Cu self-adatom on Cu(111) in the presence of 0.25 ML N by DFT-PBEsol (remark: not checked against measurements; the added element's arrangement is assumed) => hopping diffusion barrier in the easiest direction 0.915 eV
isolated Co adatom on the single-layer Mo0.75Co0.25/Mo(110) surface alloy by RPBE (remark: not checked against measurements; the added element's arrangement is assumed) => hopping diffusion barrier in the easiest direction 0.629 eV, barrier for exchange with a surface atom 0.886 eV